{"formula": "ordered RuGe₀.₁₂₅Si₀.₈₇₅", "sg": "P4/mmm", "case": "neutral vacancy on the Si sublattice (site 4 of 5), 32-atom cell, from the pure elements", "xc": "MS-B86bl", "remark": "doubtful: it includes the strain energy of another functional's geometry", "formation enthalpy [eV]": 1.79}
{"formula": "Ca₈As₅S", "sg": "I4̄", "case": "neutral vacancy on the As sublattice (site 2 of 2), 28-atom cell, from the pure elements", "xc": "SOGGA", "remark": "doubtful: it includes the strain energy of another functional's geometry", "formation enthalpy [eV]": 1.50}
{"formula": "Y₆BiAs₂S₃", "sg": "P1̄", "case": "neutral vacancy on the S sublattice (site 2 of 2), 36-atom cell, from the pure elements", "xc": "r2SCAN meta-GGA", "formation enthalpy [eV]": 4.80}
{"formula": "In₄NAs₃", "sg": "P4̄m2", "case": "neutral N self-interstitial, 32-atom cell, from the pure elements", "xc": "PET-OMat-S (machine-learned potential)", "formation enthalpy [eV]": 0.54}
{"formula": "CaNiCuSi2", "sg": "I-4m2", "case": "neutral N interstitial, 25-atom cell, from the pure elements", "xc": "r²SCAN+rVV10", "formation enthalpy [eV]": -0.97}
{"formula": "In₆AsSb₅", "sg": "Amm2", "case": "neutral In on the Sb site (next to 6 In and 2 Sb), 24-atom cell, from the pure elements", "xc": "DFT (PBEsol)", "formation enthalpy [eV]": 0.22}
{"formula": "MgCdHg₂Se₄", "sg": "P3m1", "case": "neutral interstitial O atom, 32-atom cell, from the pure elements", "xc": "DFT (PBEsol)", "formation enthalpy [eV]": -0.93}
{"formula": "Hf₂Mo₄CN₅", "sg": "C2", "case": "neutral C on the N site (site 2 of 3), 36-atom cell, from the pure elements", "xc": "HSE06 hybrid DFT", "remark": "doubtful: it includes the strain energy of another functional's geometry", "formation enthalpy [eV]": 1.18}
{"formula": "In3Al4As7", "sg": "Cm", "case": "neutral As vacancy (site 4 of 7), 42-atom cell, from the pure elements", "xc": "r²SCAN+rVV10", "formation enthalpy [eV]": 3.98}
{"formula": "Sc₄GeTeSe₂", "sg": "P2/m", "case": "neutral vacancy on the Sc sublattice (next to 2 Ge, 3 Se and 1 Te), 32-atom cell, from the pure elements", "xc": "PET-OMat-S (machine-learned potential)", "formation enthalpy [eV]": 2.09}
{"formula": "HfZrSn₂O₈", "sg": "Pm", "case": "neutral vacancy on the O sublattice (next to 2 Sn and 1 Zr), 24-atom cell, from the pure elements", "xc": "SevenNet-0 (machine-learned potential)", "formation enthalpy [eV]": 3.77}
{"formula": "TiRh₄Al₅", "sg": "P4/mmm", "case": "neutral vacancy on the Ti sublattice, 40-atom cell, from the pure elements", "xc": "MACE-MPA-0 (machine-learned potential)", "formation enthalpy [eV]": 1.98}
{"formula": "WMo8", "sg": "I4/mmm", "case": "neutral W-on-Mo antisite (next to 6 Mo and 2 W), 27-atom cell, W-rich", "xc": "HSE06 hybrid DFT", "remark": "doubtful: it includes the strain energy of another functional's geometry", "formation enthalpy [eV]": 0.02}
{"formula": "TaWMo₂Se₈", "sg": "Cm", "case": "neutral Mo on the Se site (site 8 of 8), 24-atom cell, from the pure elements", "xc": "r²SCAN+rVV10", "formation enthalpy [eV]": 3.99}
{"formula": "Ca₂PbI₆", "sg": "P3̄1m", "case": "neutral interstitial O atom, 27-atom cell, from the pure elements", "xc": "r²SCAN+D3(BJ)", "formation enthalpy [eV]": -0.40}
{"formula": "Cd₆SSe₃Te₂", "sg": "Cm", "case": "neutral interstitial F atom, 24-atom cell, from the pure elements", "xc": "HSE06 hybrid DFT", "remark": "doubtful: it includes the strain energy of another functional's geometry", "formation enthalpy [eV]": -1.27}